wurtzite zinc oxide (P63mc, No. 186), S(O)-V(Zn) pair, charge -2, atom: S with 3 Zn at 2.24 to 2.25 Å, part of the defect by PBEsol ΔSCF on r²SCAN geometries (remark: such values missed their lab check, which had only other elements) => ΔE_B(S 2p) relative to S_O (q = 0) -1.23 eV
α-quartz silica (P3221, No. 154), S(O)-V(O) pair, charge 0, atom: S with 2 Si at 2.09 to 2.10 Å, part of the defect by PBEsol ΔSCF on r²SCAN geometries (remark: such values missed their lab check, which had only other elements) => ΔE_B(S 2p) relative to S_O (q = 0) -0.14 eV
2H-molybdenum disulphide, F(S)-H(i) pair, 2H polytype, at the measured lattice, charge 0, atom: S with 3 Mo at 2.39 to 2.41 Å, 3.7 Å from the defect by PBEsol ΔSCF on r²SCAN geometries (remark: such values missed their lab check, which had only other elements) => ΔBE(S 2p) vs. defect-free bulk -0.13 eV
wurtzite GaN (P63mc), S on N's site next to a vacancy of N, charge 0, atom: S with 4 Ga at 2.26 to 2.40 Å, part of the defect by r²SCAN ΔSCF (remark: such values missed their lab check, which had only other elements) => ΔE_B(S 2p) relative to S_N (q = +1) -0.48 eV, S 2p initial-state CLS vs. S_N (q = +1) -0.36 eV, final-state contribution to the S 2p core-level shift relative to S on the N site in charge state +1 -0.12 eV